Simulation summary

| Crystal | Space group | System | Functional | Remark | Electron band mass [m0] |
|---|---|---|---|---|---|
| Cu2CdTiS4 | I-42m | - | PBEsol | - | 0.82 |
| Cd4ZnS3Se2 | Imm2, #44 | - | LDA | - | 0.08 |
| CaMgH4 | P21/m | - | SCAN | - | 0.79 |
| InGaS2 | P-3m1 | - | r²SCAN+rVV10 | - | 0.20 |
| SiGe2S6 | C2, #5 | - | PBE | - | 0.53 |
| BaSrZrTiO6 | Pmmm | - | optB88-vdW | - | 0.59 |
| BiSbSe2Te | R3m, #160 | - | LDA | doubtful: the gap is so narrow that the bands may be inverted | 0.11 |
| Cs2PbSnI6 | P4/mmm, #123 | - | revPBE+D3(BJ) | - | 0.11 |
| Zn4S3Se | Pmm2, #25 | - | PBEsol | - | 0.15 |
| SiTeS | I2_12_12_1, #24 | - | PW91 | - | 0.52 |
| Ta2Se5 | Pmmn | sheet, 1 layer | PBE+D3(BJ) | - | 0.36 |
| GeSb2Se2Te2 | R3m, #160 | - | r2SCAN | doubtful: the k-points may have missed a band edge, or a crossing of bands | 0.26 |
| TaNO | C2/m, #12 | - | PBEsol | - | 1.12 |
| 2H-WSSe | - | sheet, 3 monolayers | PBE | - | 0.60 |
| YGaAlN3 | Cm | - | r2SCAN | - | 0.63 |
| ScBiO2Se | Cmcm | - | r2SCAN | - | 0.56 |